Computed values

| Crystal | Space group | Method | Volumetric mass density [g/cc] | Average distance from each atom to its closest neighbor [Å] | Lattice parameter along the a axis [Å] | c lattice constant [Å] | Average nearest-neighbor distance at the 12-coordinate Ni site [Å] |
|---|---|---|---|---|---|---|---|
| Ru4Ni5 | I4/mmm | r2SCAN | 10.80 | 2.537 | 7.650 | 3.667 | 2.561 |